Computed values

r2SCAN meta-GGA gives LiTbMgWN4 (Pc) an ε∞ of 5.10, a frequency of the lowest Γ-point optical mode of 82 1/cm, a highest zone-centre vibrational frequency including the LO shift of 908 1/cm and a mean infrared-active phonon frequency of 242 1/cm.

r2SCAN+U predicts that AgMnF6 (P-1) has a theoretical density of 4.53 g/cm³ and an E_compound − E_competing phases of -54 meV per atom.

r2SCAN meta-GGA gives MgAlB4 (P6/mmm) an rms Fermi velocity of 11.28 10⁵ m/s.

r2SCAN+rVV10 gives a (0001)-oriented LaY3Rh3PtSbTe3 surface (P6_3mc) a surface energy γ of 1.29 J m-2.

strained cells' stresses (r2SCAN) predicts that half-Heusler TiNiSi (temperature: 300, bands: hse06, carriers: holes, doping: 19) has an input longitudinal modulus for the AMSET calculation of 311 GPa.

r2SCAN+rVV10 predicts that Li5MgPd3GeSb2 (Imm2) has a reflectance contrast between polarisations at 633 nm of 13 points and a redness minus yellowness (a* − b*) of 61.

Meep, on r2SCAN with the gap of HSE06 predicts that SrLa2Se4 (I-42d) has a wire-grid polarisation extinction ratio for 248 nm light of 55.5 dB and a 248 nm transmittance as a wire-grid polarizer of 40 %.

r2SCAN+U predicts that NaCoRh2O5 (Cmcm) has a bulk modulus B of 150 GPa.